First-principles data

[HSE06 hybrid DFT] Pd8Cu2In (space group C2/m): electronic density of states near the Fermi level (within about 0.4 eV) = 0.495 states/eV per atom